First-principles data

crystal & space group & theory & remark & result & experimental value \\
\hline
B₂Er₂Na₂O₁₀Te & P2₁/c & r2SCAN & 4f moments left out & total magnetic moment per atom 0.00 Bohr magnetons per atom & - \\
HfTiN₂ (hafnium titanium nitride) & P4/mmm & r2SCAN, with independent particles & - & film k at 365 nm 0.71; optical constant n of the film at a wavelength of 365 nm 1.88 & - \\
P₂S₆Sn₂ & R3̄ & r2SCAN+rVV10 & - & volumetric mass density 3.39 g/cm3; E_hull (compound itself excluded from the hull) 65 meV atom⁻¹; atomisation energy per atom 3.61 eV/atom & P2S6Sn2 (monoclinic, second modification): density 3.6 g/cm³ \\
Nb2InC MAX phase & P63/mmc & r2SCAN & - & volumetric mass density 8.20 g/cm3; E_hull (compound itself excluded from the hull) -49 meV atom⁻¹; atomisation energy per atom 6.23 eV/atom; density of states at the Fermi energy 0.42 per eV per atom & density 8.3 g/cm³ (theoretical density from lattice parameters) \\
AsInS₃ & Cmc2₁ & r2SCAN, on the structure from HSEsol, of the electrons alone, at long wavelengths & - & n_r2SCAN 2.945; optical birefringence from the r2SCAN functional 1.000 & - \\
Bi₁₀Te₃ (bismuth telluride) & R3̄m & r2SCAN+rVV10 & - & shear modulus 19 GPa; elastic modulus 47 GPa & - \\
(011̄2) FeO₂₄P₆V₃ surface & R3 & r2SCAN+U & - & surface energy γ 0.93 J/m2 & - \\
LaPdBi intermetallic & F4̄3m & r2SCAN & - & a-axis lattice thermal conductivity at 300 K (r2SCAN, phonon BTE) 2.67 W/(m·K); lattice contribution to the thermal conductivity along b at 300 K (Boltzmann transport, r2SCAN meta-GGA) 2.67 W/(m·K); lattice thermal conductivity along the c axis at 300 K (BTE, r2SCAN) 2.67 W/(m·K); phonon MFP at 50% of cumulative κL at 300 K from the Boltzmann transport equation with r2SCAN 16.9 nm; mean κ_lat at 300 K with no phonon–isotope scattering (r2SCAN phonon BTE) 2.69 W/(m·K); τ_4ph⁻¹/τ_tot⁻¹ for heat-carrying modes (r2SCAN-BTE, T = 300 K) 17.0 % & - \\
BiScCr₂O₈ (bismuth scandium chromium oxide) & F222 & r2SCAN+U & - & maximum local magnetic moment 0.84 μB; saturation magnetization 0.15 T; energy of the lowest non-ferromagnetic order relative to the ferromagnetic state 7 meV per magnetic atom & - \\
AsLa₃S₆ & Cmc2₁ & AMSET (on r2SCAN's bands) & - & photodiode electron mobility μn 5.4 cm² V⁻¹ s⁻¹; μh (photodiode) 7.4 cm² V⁻¹ s⁻¹ & - \\
Mg₃MoN₄ (magnesium molybdenum nitride) & Pmn2₁ & Boltzmann equation in the hybrid HSE06 & - & off-diagonal share of the lattice thermal conductivity at 300 K in an HSE06 BTE calculation 0.74 %; highest-to-lowest directional ratio of lattice thermal conductivity κl at 300 K obtained by solving the BTE with HSE06 1.26; lowest directional lattice thermal conductivity at 300 K from the Boltzmann transport equation with HSE06 33.08 W/(m·K); phonon ⟨Γ/ω⟩ at 300 K (HSE06, BTE) 0.67 %; average lattice thermal conductivity at 300 K from the Boltzmann transport equation (HSE06) 38.26 W/(m·K); orientation-averaged phonon thermal conductivity at 300 K for a crystallite size of 20 nm, calculated with the HSE06 hybrid functional 8.42 W/(m·K) & - \\
AsSc₂Se & P6₃/mmc & r2SCAN & - & cell volume per atom 20.6 Å3/atom & - \\